Computed values

| Crystal | Symmetry | Theory | Result |
|---|---|---|---|
| RuNiAl2 | P21 | PBE | mass density 6.628 g/cm³; average nearest-neighbor distance 2.464 Å; length of lattice vector a 4.745 Å; unit-cell edge length b 4.739 Å; c-axis length 4.763 Å; conventional unit cell angle β 90.03 deg |
| Ga4PSb2As | Pm | PBEsol | mass density 5.282 g/cm³; average nearest-neighbor distance 2.451 Å; length of lattice vector a 5.791 Å; unit-cell edge length b 4.126 Å; c-axis length 8.267 Å; conventional unit cell angle β 90.04 deg |
| O6Pb2ScTa | C2/m | r2SCAN | mass density 9.110 g/cm³; average nearest-neighbor distance 2.129 Å; length of lattice vector a 9.911 Å; unit-cell edge length b 5.746 Å; c-axis length 5.787 Å; conventional unit cell angle β 125.5 deg |
| Cl2InP2V | P-6m2 | PBE+D3(BJ) | mass density 3.832 g/cm³; average nearest-neighbor distance 2.551 Å; length of lattice vector a 3.623 Å; c-axis length 11.39 Å; mean bond length between the Cl site and its 3 nearest neighbours 2.800 Å |